Simulation summary

Ti3Ir2Pt (space group #123), +2.4% biaxial strain in the (001) plane, other dimensions held
functional: PET-OMAD-S (machine-learned potential)
remark: without LO-TO splitting
highest phonon wavenumber at q = 0 (without LO–TO splitting): 278 cm^-1

Mg4P6N12S (space group I-43m)
functional: PBEsol
remark: without LO-TO splitting
highest phonon wavenumber at q = 0 (without LO–TO splitting): 1141 cm^-1